DFT results

the reaction Ir(CH2CHCH2)(CO)3* → Ir(CO)3* + CH2CHCH2* on Ir(111) precovered with 5.6 NH per nm², 1.61 nm² cell | r2SCAN+rVV10//rev-vdW-DF2 (remark: the same calculation in rev-vdW-DF2 missed its lab check on clean surfaces' barriers; a bond is so stretched that an adsorbate may be little more than its pieces; a ligand is bound by another atom than usual; the layer rearranges into a higher form than its reference, and a lower one may exist; an adsorbed state may be short-lived; the layer has a lower arrangement that the search missed; the barrier may be far too high, as the path may not begin at the reactant's lowest pose; the search may have missed a lower arrangement of the layer; the barrier may be far too high, as the top wasn't joined to the reactant; no saddle, as the path falls straight to the products) | activation energy along the proposed path, from the adsorbed reactant: 1.00 eV
the reaction Al(CH3)(Cp)* → Al(CH3)* + (Cp)* on Al-terminated NiAl(100) | RPBE//rev-vdW-DF2 (remark: an adsorbate's ring lies on the surface, and has nearly left its metal; no saddle, as the path falls straight to the products) | activation energy along the proposed path, from the adsorbed reactant: 0.11 eV
reaction IrF* → Ir* + F* on Al/Ir-terminated IrAl(110) precovered with 15.6 Al per nm², cell cross-section 1.02 nm^2 | rev-vdW-DF2 (remark: this method missed its lab check on clean surfaces' barriers; no saddle, as the path falls straight to the products) | activation energy along the proposed path, from the adsorbed reactant: 0.22 eV
the reaction Rh(MeCp)(chd)* → Rh(chd)* + (MeCp)* on Rh(211), chd: 1,3-cyclohexadiene | rev-vdW-DF2 (remark: this method missed its lab check; an adsorbate's ring lies on the surface, and has nearly left its metal; no saddle, as the path falls straight to the products) | activation energy along the proposed path, from the adsorbed reactant: 0.12 eV
surface step SiH4* → SiH3* + H* on the Ni termination of δ-Ni2Si(100) (cell axes b < a < c) covered beforehand with 2.9 CH2CHCH2 per nm², cell cross-section 1.05 nm^2 | optB88-vdW//rev-vdW-DF2 (remark: the same calculation in rev-vdW-DF2 missed its lab check on clean surfaces' barriers; the layer rearranges into a higher form than its reference, and a lower one may exist; no saddle was found on the path) | activation energy along the proposed path, from the adsorbed reactant: 0.04 eV | maximum energy along the proposed path relative to the separately adsorbed products: 0.12 eV | highest energy on the proposed pathway, relative to the vapor-phase reactant: -1.13 eV | adsorbate-induced change in the proposed pathway's maximum energy with respect to the clean surface (gas reference): 0.33 eV
reaction Ru(dmbd)(CO)3* → Ru(dmbd)(CO)2* + CO* on Ru(10-15) precovered with 5.9 NH per nm², 1.69 nm² cell, dmbd: 2,3-dimethylbutadiene | optB88-vdW//rev-vdW-DF2 (remark: the same calculation in rev-vdW-DF2 missed its lab check on clean surfaces' barriers; the layer rearranges into a higher form than its reference, and a lower one may exist; an adsorbed state may be short-lived; the barrier may be far too high, as the path may not begin at the reactant's lowest pose; the search may have missed a lower arrangement of the layer; the barrier may be far too high, as the top wasn't joined to the reactant; no saddle, as the path falls straight to the products) | activation energy along the proposed path, from the adsorbed reactant: 0.57 eV
the reaction SiH2Cl2* → SiHCl2* + H* on Ni/Si-terminated NiSi(111) precovered with 1.9 (Cp) per nm², 1.54 nm² cell | RPBE//rev-vdW-DF2 (remark: an adsorbed state may be short-lived; getting through the layer probably has a higher barrier; no saddle, as the path falls straight to the products; the reactant is unbound in this method, so this means little) | activation energy along the proposed path, from the adsorbed reactant: 0.07 eV
decomposition of adsorbed Si(CH3)2(OC(CH3)(CHC(CH3)(O))) to adsorbed acetylacetonate and adsorbed Si(CH3)2 on Cu(111), acac: acetylacetonate | optB88-vdW//rev-vdW-DF2 (remark: the same calculation in rev-vdW-DF2 missed its lab check; no saddle was found on the path) | activation energy along the proposed path, from the adsorbed reactant: 0.87 eV
Hf(NH)F* → Hf(HF)N* on Hf/N-terminated HfN(100) | rev-vdW-DF2 (remark: this method missed its lab check; probably too high; no saddle, and the path may rise further; a reactant or product has no intact minimum) | activation energy along the proposed path, from the adsorbed reactant: 3.03 eV
surface reaction SiH3CH3* → SiH2CH3* + H* on silicon-terminated CoSi2(111) precovered with 6.3 CH2CHCH2/nm², cell cross-section 1.12 nm^2 | RPBE//rev-vdW-DF2 (remark: the surface itself rearranges; the search may have missed a lower arrangement of the layer; no saddle was found on the path; the reactant is unbound in this method, so this means little) | activation energy along the proposed path, from the adsorbed reactant: 2.69 eV